First-principles data

PBEsol run on RbKS5 (space group #8) finished: calculated energy band gap = 1.47 eV
HSE06 run on YTiAl (space group #129) finished: calculated energy band gap = 0.00 eV
DD-r²SCANH run on ZnTe (space group #181), +1.2% biaxial strain parallel to (11-20) finished: calculated energy band gap = 1.36 eV; vs observed: unstrained ZnTe (zincblende, F-43m): band gap = 2.3 eV
HISS run on BaTa2O6 (space group P-31m), -1.5% biaxial strain in the (11-20) plane finished: calculated energy band gap = 6.75 eV; vs observed: unstrained BaTa2O6 (orthorhombic): band gap = 4.1 eV
HISS run on As2O3 (space group P31c), at 7.5 GPa finished: calculated energy band gap = 4.14 eV; vs observed: As2O3 (phase not stated) at ambient pressure: band gap = 4.0 eV (approximate value)
DD-RSH-CAM run on SrAl4S7 (space group #15), uniaxial strain ε = -1% along [010] finished: calculated energy band gap = 4.78 eV
PBEsol run on Ba2Zn2SiGe (space group #187) finished: calculated energy band gap = 0.00 eV
DD-PBE0+SOC run on Sr2GaBiO6 (space group #12), lattice fixed to that of Sr2AuBiO6 finished: calculated energy band gap = 2.32 eV
r²SCAN run on MgY4Se7 (space group #8) (remark: doubtful: this method may have relaxed the cell to another structure than the given one) finished: calculated energy band gap = 1.04 eV
HSE06 run on Te3SeO8 (space group C2), at 2 GPa finished: calculated energy band gap = 4.24 eV
GLLB-SC run on MgCdSi2As4 (space group #82) finished: calculated energy band gap = 2.10 eV
HSE06 run on BaLaCu2Bi2 (space group #164) finished: calculated energy band gap = 0.00 eV
LDA run on 3R-WS2 (space group #160), sheared by +2.4% between the [11-20] and [1-100] axes finished: calculated energy band gap = 1.06 eV; vs observed: unstrained WS2 (3R, R3m): optical gap = 2.07 eV
HSE06 run on LiCu2Rh3S6 (space group #148) finished: calculated energy band gap = 1.26 eV
r²SCAN-L run on YCdCu (space group #107) finished: calculated energy band gap = 0.00 eV
PBEsol run on Sr2GeN2F2 (space group #164) finished: calculated energy band gap = 1.79 eV